Simulation summary

HfCo2Si2 in I4/mmm, No. 139, Fe at the Si position, 1 out of 10 / AM05 (remark: doubtful: it includes the strain energy of another functional's geometry) / substitution energy E_sub: 2.37 eV